DFT results

[RS-DDH] BaBi2O4 (space group C2/m), +2.4% biaxial strain in the (100) plane, other dimensions held: computed smallest valence-to-conduction band gap at the same k-point = 4.324 eV
[DD-RSH-CAM] HgGa2S2Se2 (space group C2), at 3 GPa: computed smallest valence-to-conduction band gap at the same k-point = 2.615 eV
[LC-ωPBE] InLuS2 (space group P63/mmc, No. 194): computed smallest valence-to-conduction band gap at the same k-point = 6.434 eV
[M08-HX] ordered Ga0.25Al0.75Sb0.25As0.75 (space group R3m, No. 160), uniaxial ε_[1-100] = -3.6%, ε⊥ = 0: computed smallest valence-to-conduction band gap at the same k-point = 3.732 eV